{"compound": "In6SbAs5", "space_group": "P31m", "method": "HSEsol", "remark": "doubtful: it includes the strain energy of another functional's geometry", "energy of mixing from InSb and InAs in the P63mc structure [meV/atom]": 7.712}